Computed values

With DFT (r2SCAN), we obtain for the (041) face of BaCaSn2 (space group Cmcm, No. 63) a vacuum work function of 2.2 eV. With r²SCAN+rVV10, we obtain for Cd3S2Se (space group Cmc2_1, No. 36) a volume of 26 Å³ per atom. With DFT (LDA), we obtain for V2Co3Ga3 (space group Immm) a crystallographic density D_x of 8.86 g/cm3, a formation energy with respect to competing phases of 9 meV atom⁻¹ and a density of states at the Fermi level of 0.47 per eV per atom. Calculations on Y3InS6 (space group R3) with DFT (r2SCAN) yield a lattice thermal conductivity along the a axis at 300 K from the Boltzmann transport equation with r2SCAN of 2.87 W/(m·K), a b-axis κ_l at T = 300 K obtained by solving the BTE with the r²SCAN functional of 2.87 W/(m·K), a κ_ph ∥ c (300 K, BTE, r2SCAN) of 3.19 W/(m·K), a phonon MFP at 50% of cumulative κ_L at 300 K from the Boltzmann transport equation with r2SCAN of 45.9 nm, a direction-averaged phonon thermal conductivity of the isotopically pure crystal at 300 K from the Boltzmann transport equation with r2SCAN of 2.98 W/(m·K) and a four-phonon contribution to the total scattering rate of heat-carrying phonons at 300 K (BTE, r2SCAN) of 7.0 %. Calculations on the (100) surface of Zn5SeS4 (space group I-4m2) with r²SCAN+rVV10 yield a surface formation energy of 0.7 J/m^2. With r²SCAN+U, we obtain for F6MnNaRb2 (space group I4/mmm, No. 139) a calculated VBM–CBM gap of 1.7 eV. With HSE06+D3, we obtain for Bi3InSe6 (space group R3m, No. 160) a net spin moment of 0.0 μ_B/atom. Calculations on zircon-type CrHoO4 with r²SCAN+U yield a shear modulus of elasticity of 53 GPa and a tensile modulus of 143 GPa.